Calculated properties

[r2SCAN meta-GGA] NiGe6 (space group R-3m): energy above competing phases = 67 meV/atom
[r2SCAN meta-GGA] Zr3HfO8 (space group #2): formation energy = -3.77 eV per atom
[r2SCAN meta-GGA] KB6 (space group Pm-3m), no spin: volume = 10.7 Å³ per atom
[the RPA on formation and cohesion (on r2SCAN's orbitals)] Sn3Nb5 (space group #140): cohesive energy by the RPA = 5.86 eV per atom
[r2SCAN meta-GGA] Sn3Fe6Nb2Hf (space group #71): formation energy = -0.05 eV per atom
[r2SCAN meta-GGA] Rh4FeCa2B4 (space group #69): largest atomic moment = 2.09 μB, magnetisation = 0.00 T, size of the spin polarisation at Fermi level = 0.00 %, lead of parallel spins over the best other order = -30 meV per magnetic atom
[r2SCAN meta-GGA] Cu5Nd4O11 (space group #12) (remark: 4f moments left out): magnetic moment = 0.00 μB per atom
[r2SCAN+rVV10] AlCuYP (space group #129): volume = 18.5 Å³ per atom